Calculated properties

Zr4Ti4CuAg3 in I4mm, no. 107 by PBEsol => polycrystalline P-wave velocity 4.944 km/s, transverse sound velocity v_t of the polycrystalline aggregate 2.433 km/s, Debye temperature (elastic) 309.8 K
ScTiCo2 in Fm-3m, no. 225 by MACE-MPA-0 (machine-learned potential) => polycrystalline P-wave velocity 5.942 km/s, transverse sound velocity v_t of the polycrystalline aggregate 2.879 km/s, Debye temperature (elastic) 397.9 K
ordered InAs0.2P0.6Sb0.2 in P1, no. 1 by MACE-MPA-0 (machine-learned potential) => polycrystalline P-wave velocity 4.239 km/s, transverse sound velocity v_t of the polycrystalline aggregate 2.179 km/s, Debye temperature (elastic) 237.2 K
Ga4SeSTe4 in Cm by PBEsol => polycrystalline P-wave velocity 3.100 km/s, transverse sound velocity v_t of the polycrystalline aggregate 1.835 km/s, Debye temperature (elastic) 198.2 K
Cr5Fe3 in Cmmm, no. 65 by PBEsol => polycrystalline P-wave velocity 7.209 km/s, transverse sound velocity v_t of the polycrystalline aggregate 3.901 km/s, Debye temperature (elastic) 582.5 K
GaAlBAs3 in Imm2, no. 44 by PBEsol => polycrystalline P-wave velocity 5.738 km/s, transverse sound velocity v_t of the polycrystalline aggregate 3.324 km/s, Debye temperature (elastic) 408.4 K
NaLi2Rh3S6 in R-3, no. 148 by SOGGA => polycrystalline P-wave velocity 5.239 km/s, transverse sound velocity v_t of the polycrystalline aggregate 2.881 km/s, Debye temperature (elastic) 379.3 K
ordered SrNi2Mg0.5Zn2.5 in Cmmm, no. 65 by PBEsol => polycrystalline P-wave velocity 4.619 km/s, transverse sound velocity v_t of the polycrystalline aggregate 2.497 km/s, Debye temperature (elastic) 325.2 K
Ti2TaSiGe5 in C2 by PBEsol => polycrystalline P-wave velocity 6.099 km/s, transverse sound velocity v_t of the polycrystalline aggregate 3.784 km/s, Debye temperature (elastic) 500.6 K
Fe2Co3PtNi2 in Cmmm, no. 65 by r2SCAN => polycrystalline P-wave velocity 5.454 km/s, transverse sound velocity v_t of the polycrystalline aggregate 2.818 km/s, Debye temperature (elastic) 414.1 K
YSc2GaO in Cmcm, no. 63 by PBEsol => polycrystalline P-wave velocity 5.987 km/s, transverse sound velocity v_t of the polycrystalline aggregate 3.551 km/s, Debye temperature (elastic) 451.2 K
cubic antiperovskite Sr3SnO by MACE-MPA-0 (machine-learned potential) => polycrystalline P-wave velocity 4.461 km/s, transverse sound velocity v_t of the polycrystalline aggregate 2.770 km/s, Debye temperature (elastic) 301.3 K
Pt2CoPdNi4Si4 in I4mm, no. 107 by PBEsol => polycrystalline P-wave velocity 5.602 km/s, transverse sound velocity v_t of the polycrystalline aggregate 2.656 km/s, Debye temperature (elastic) 387.3 K
PtNi2Ag3O6 in C2/m by PBEsol => polycrystalline P-wave velocity 4.944 km/s, transverse sound velocity v_t of the polycrystalline aggregate 2.083 km/s, Debye temperature (elastic) 306.9 K
CsRbPdH4 in I-4m2 by AM05 => polycrystalline P-wave velocity 2.361 km/s, transverse sound velocity v_t of the polycrystalline aggregate 1.252 km/s, Debye temperature (elastic) 145.6 K
ordered B3Al0.5In0.5Sb3As in Fmm2, no. 42 by MACE-MPA-0 (machine-learned potential) => polycrystalline P-wave velocity 5.013 km/s, transverse sound velocity v_t of the polycrystalline aggregate 2.467 km/s, Debye temperature (elastic) 303.4 K